DFT results

r²SCAN gives NiAs-type scandium monotelluride (-1% biaxial strain in the (11-20) plane) a lowest q = 0 optical phonon frequency ν_opt (minus sign if imaginary) of 121.3 1/cm.

r²SCAN predicts that CoPtW2P4 [P-3m1] has a formation energy per atom of -0.44 eV atom⁻¹.

r²SCAN+rVV10 predicts that Ni3InAl2 [P4/mmm] has a volume per atom of 12.7 Å^3/atom.

GGA-PBEsol gives N2 Ti3 W1 [Imm2] a calculated band-gap energy of 0.00 eV.

DFT-LDA predicts that omega-niobium [P6/mmm] has a lowest q = 0 optical phonon frequency ν_opt (minus sign if imaginary) of -176.7 1/cm.

vdW-DF3-opt1 predicts that Ga1 Li2 Sc1 Se4 [I-4] has a calculated direct gap Eg,dir of 2.265 eV.

v2-sregTM gives TaVTi4Ga2 [I4/mmm] (+2% biaxial strain in the (001) plane) a mean density of states in a window of roughly ±0.2 eV centred on EF of 1.148 states/eV per atom, an electron spin polarization in an energy window around EF of -23.32 % and a largest single-site spin moment (m_max) of 1.402 μ_B.

r²SCAN+SOC predicts that Rb2LaBiS4 [P2/m] has a formation energy per atom of -1.52 eV atom⁻¹.

r²SCAN+rVV10 predicts that Br3 Cs1 In1 [Imm2] (-4.5% biaxial strain in the (001) plane) has a calculated direct gap Eg,dir of 3.016 eV.

r²SCAN predicts that WPt5 [P-62m] has a lowest q = 0 optical phonon frequency ν_opt (minus sign if imaginary) of 73.68 1/cm.

GGA-PBEsol predicts that Ca3 Ge1 O1 [Imma] (+2.25% biaxial strain in the (001) plane, other dimensions held) (remark: without LO-TO splitting) has a highest-frequency Γ mode without LO–TO splitting of 359 1/cm.

N12 predicts that Ga1 Hf2 In1 [Amm2] has a mean density of states in a window of roughly ±0.2 eV centred on EF of 0.554 states/eV per atom and a Fermi velocity averaged over the Fermi surface of 5.493 10⁵ m/s.

DFT-LDA gives Al1 Ga1 In3 N5 [R3m] (-1.5% biaxial strain in the (10-10) plane) a calculated direct gap Eg,dir of 0.421 eV.

PET-OMat-S (machine-learned potential) gives Al1 In4 N4 Sb1 [R3m] a C44 of 28.55 GPa, an isotropic Poisson ratio (VRH) of 0.335, an isotropic aggregate VP of 4.622 km s⁻¹, a vt (polycrystal) of 2.301 km s⁻¹ and an elastic Debye temperature θD of 292.0 K.

PET-OMAD-S (machine-learned potential) predicts that CaMg2N2 [P-3m1] has a volume per atom of 13.0 Å^3/atom.

HSE06+BSE predicts that Hf1 La2 O5 [C2/c] has a refractive index at 589 nm including excitonic effects of 2.127.